Computed values

DFT-PBEsol gives TaNb2N3 (Pmn21) (+1.6% biaxial strain in the (001) plane) a density of states within about 0.4 eV of the Fermi energy of 0.101 states/eV per atom. r2SCAN+rVV10 gives MoSeTe (No. 186) an enthalpy of formation of -0.51 eV atom⁻¹. DFT-PBEsol predicts that Zn₃GaAlO₆ (No. 160) has an a of 3.156 Å, a unit-cell parameter c of 41.57 Å, a crystallographic density D_x of 5.402 g/cm3, an average nearest-neighbor distance ⟨d_NN⟩ of 1.941 Å, a distance from oxygen to the closest atom in its first coordination shell of 1.822 Å and a largest O–ligand distance in the first coordination shell of 2.032 Å. SevenNet-l3i5 (machine-learned potential) predicts that Mg₂GeSiN₄ (No. 7) has a B_0 of 157 GPa.